Simulation summary

Cd4SnSiO8 (P2/m), at 1.5 GPa | HSE06@PBE | calculated direct gap E<sub>g</sub>,dir 2.313 eV
Si5Ge6C (P3m1), +0.75% uniaxial strain along [0001] | SOGGA | mean atomic volume 19.7 Å³ per atom
Sn<sub>2</sub>VS<sub>5</sub>Se (No. 156) | r2SCAN+SOC | magnetic moment 0.11 μB/atom
MoGdO<sub>4</sub> (No. 141) | r2SCAN+SOC | DOS within ~0.4 eV of E<sub>F</sub> 0.357 states/eV per atom | largest single-site spin moment (m<sub>max</sub>) 6.749 Bohr magnetons | maximum absolute m<sub>orb</sub> over all atomic sites 0.079 Bohr magnetons